First-principles data

CdZn2Te3 (Cmc2_1) by r²SCAN -> hole mass (harmonic mean over directions) 0.267 m_e